First-principles data

- C in Fd-3m, (111) surface, 8.2 Å film, hydrogen-capped: rev-vdW-DF2 electron affinity χ 1.41 eV
- Br1 P1 Ti2 in #187, +2% biaxial strain in the (0001) plane, indexed on the ordered cell: AM05 density of states within about 0.4 eV of the Fermi energy 0.891 states/eV per atom